{"compound": "KNa2Ag3P2", "space_group": "R-3m, No. 166", "system": "cadmium replacing silver, site fraction 1/12", "method": "hybrid DFT (HSE06)", "theoretical maximum bandgap in the neighbourhood of the Fermi energy [eV]": 0.978, "theoretical highest occupied to lowest unoccupied eigenvalue gap [eV]": 0.000}
{"compound": "K3NaAg2As2", "space_group": "Pm", "system": "Cs substituting for K (next to 4 Ag, 4 As, 4 K and 3 Na), 1 in 12", "method": "hybrid DFT (HSE06)", "theoretical maximum bandgap in the neighbourhood of the Fermi energy [eV]": 1.451, "theoretical highest occupied to lowest unoccupied eigenvalue gap [eV]": 1.451}